amorphous InGaZnO4, Ga atom (bonded to 4 O; 3.92 Å from the defect) at interstitial H (charge -1; as a hydroxyl; nearest metals Zn at 2.3 Å, Ga at 2.5 Å, Zn at 2.8 Å, Ga at 2.9 Å and Ga at 3.2 Å)
functional: r²SCAN
remark: not checked against measurements; a learned potential made the glass; it may ionize in a larger cell; metals trap two of the electrons, and in HSE06 such forms are almost never as stable as charge +1; includes a lasting rearrangement of the glass; without the cell's charged background, about 0.2 eV higher per unit of positive charge; with the core hole its sign may differ
initial-state Ga 1s binding energy relative to the average for gallium in the defect-free film: 0.04 eV
initial-state Ga 1s core-level binding energy shift relative to the same atom in the defect-free structure: -0.04 eV